{"formula": "lithium nickel oxide", "sg": "C2/m, monoclinic", "xc": "r²SCAN", "remark": "the magnetic order is undecided", "net magnetic moment μ [Bohr magnetons per atom]": 0.25}